Simulation summary

GGA-PBEsol run on LiO6Sc2Ta (#146), +0.75% biaxial strain in the (0001) plane finished: energy difference ΔE with respect to the unstrained lattice = 1.247 meV/atom, half-trace of the in-plane stress tensor (compression negative) = 2.319 GPa
HSE run on BiI6InRb2 (#148), -2.4% biaxial strain in the (11-20) plane finished: theoretical band gap = 1.03 eV
PET-MAD-S 1.6 (machine-learned potential) run on RuTiV2 (#216) (remark: without LO-TO splitting) finished: highest phonon wavenumber at q = 0 (without LO–TO splitting) = 274 cm-1
optB86b-vdW run on OSSn (#18), on the lattice of PbSO finished: density of states within about 0.4 eV of the Fermi energy = 0.084 states/eV per atom
PET-OMat-S+D3(BJ) (machine-learned potential) run on AsBiSr2Zn (#36) (remark: without LO-TO splitting) finished: highest phonon wavenumber at q = 0 (without LO–TO splitting) = 220 cm-1
r²SCAN run on AlBa2Rh2 (#166) finished: formation enthalpy = -0.51 eV/atom
PBE0-1/3 run on HgMg2Te4Zn (#160) finished: theoretical band gap = 2.50 eV
MACE-MPA-0 (machine-learned potential) run on FeMnNi (#107), on the lattice of FePdNi finished: lowest optical phonon frequency at Γ (imaginary shown as negative) = 120.2 cm-1